First-principles data

formula & symmetry & system & functional & result \\
\hline
triclinic AgZnAlTe$_{3}$ (silver zinc aluminum telluride) & P1 & - & hybrid DFT (HSE06) & cell parameter a 4.358 angstrom; lattice constant b 6.326 angstrom; c 7.626 angstrom; crystal density 5.332 g cm⁻³; mean nearest-neighbor separation 2.644 angstrom; average distance between Al and its 4 nearest neighbours 2.643 angstrom \\
ZrPtZnIn & F-43m & - & DFT (r2SCAN) & cell parameter a 6.590 angstrom; crystal density 10.83 g cm⁻³; mean nearest-neighbor separation 2.854 angstrom; minimum interatomic distance 2.854 angstrom \\
TiNi12Sb3 & P4/mmm & - & DFT (r2SCAN) & cell parameter a 3.671 angstrom; c 14.57 angstrom \\
triclinic SnGe$_{5}$SeTe$_{5}$ & P1 & Ga$_{Ge}$ defect (site 4 of 5), 1 of 10 replaced & DFT (PBEsol) & cell parameter a 4.147 angstrom; lattice constant b 7.209 angstrom; c 11.27 angstrom; average distance from the dopant site to its 6 nearest neighbors 2.980 angstrom; ΔV$_{atom}$/V$_{atom}$ -1.379 % \\